DFT results

Ta on Hf's site in HfO2 (space group Pca21) (charge -1, spin 1, about C1 symmetry, nucleus: Ta with 7 O at 2.12 to 2.31 Å, part of the defect and with the most spin) was studied in DD-PBE0 on HSE06 geometries (remark: transition-metal guests' couplings missed their lab check; much of the isotropic part may be the PAW potential's error; the PAW potential made test molecules' isotropic parts too large; the electron may be partly the host's own; the orbital term is left out, and may be large; the isotropic part lacks core polarization), where its isotropic hyperfine interaction parameter for tantalum-181 equals -522 MHz.